* ordered PdSeTe0.5S0.5 (P2_1): DFT-PBEsol formation energy per atom -0.26 eV atom⁻¹
* 6H-CdI2 (P-3m1), sheet, 1L: DFT-PBEsol (remark: doubtful: it includes the strain energy of another functional's geometry) formation energy per atom -0.75 eV atom⁻¹
* ordered Cd0.5Mg0.25Zn0.25SnO3 (R3): MACE-MPA-0 (machine-learned potential) formation energy per atom -1.77 eV atom⁻¹
* TaMoSe4 (Cm), sheet, 1 layer: r2SCAN+rVV10 (remark: doubtful: it includes the strain energy of another functional's geometry) formation energy per atom -0.75 eV atom⁻¹
* TiPdSi2 (P21/m): PW91 (remark: doubtful: it includes the strain energy of another functional's geometry) formation energy per atom -0.46 eV atom⁻¹
* Ni5Cu (Cm): DFT-PBEsol (remark: doubtful: it includes the strain energy of another functional's geometry) formation energy per atom 0.06 eV atom⁻¹
* SrCaBr4 (R-3m): MACE-MPA-0 (machine-learned potential) formation energy per atom -2.21 eV atom⁻¹
* GeSi2N4 (I-42d): DFT-PBEsol (remark: doubtful) formation energy per atom -0.76 eV atom⁻¹
* ordered In0.6Ga0.4Te0.6Se0.4 (C2/m): PET-MAD-S 1.6 (machine-learned potential) formation energy per atom -0.39 eV atom⁻¹
* SnSi2HfO8 (Pmmm): DFT-PBEsol formation energy per atom -2.54 eV atom⁻¹
* ordered Si0.5Ge0.125Sn0.375 (R3m): MS2 (remark: doubtful: it includes the strain energy of another functional's geometry) formation energy per atom 0.19 eV atom⁻¹
* ordered Hf0.75Ti0.25Si0.5Ge0.5 (Fmmm): DFT-PBEsol formation energy per atom -0.52 eV atom⁻¹
* TaVN2 (P-6m2): DFT-PBEsol (remark: doubtful: it includes the strain energy of another functional's geometry) formation energy per atom -1.52 eV atom⁻¹
* ordered Sn0.1875Si0.125Ge0.6875 (Pm): DFT-r2SCAN formation energy per atom 0.07 eV atom⁻¹
* Sn3WO8 (Immm): DFT-r2SCAN formation energy per atom -1.84 eV atom⁻¹
* TiTaRu2 (P4/mmm): DFT-PBEsol formation energy per atom -0.53 eV atom⁻¹